Compound & System & Functional & Remark & Vertical optical transition energy for hole ionization at q = 0 [eV] \\
\hline
rutile TiO2 & Ni dopant on a Ti site, M_tot = 0 μ_B at q = 0, M_tot = 1 μ_B at q = -1 & HISS & the same atoms are lower as another defect; the spin is unsure; a lower electronic state was found; depends on the cell's size; the host also self-traps holes; such values missed their lab check & 1.79 \\